DFT results

ΔSCF r²SCAN with transition dipole from the orbitals gives the OV⁰ defect with cap-site Sn in 3C-SiC strained by (+0.1%, +0.1%, +2%) a radiative lifetime of 25.6 ns.
ΔSCF r²SCAN with transition dipole from the orbitals predicts that NV⁻ in strained 3C-SiC with ε = (+1.45, +1.45, −1.1)% has a radiative lifetime of 75.5 ns.
r²SCAN ΔSCF energy and orbital transition dipole, with a fixed refractive index gives co-doped h-BN under an applied strain of (0, +1)% with C on B sites (-1,0), (0,0), (1,0), (1,1) and N sites (-1,-1), (0,-1), (1,0) plus Be on B site (0,1) a radiative lifetime of 1.51 ns.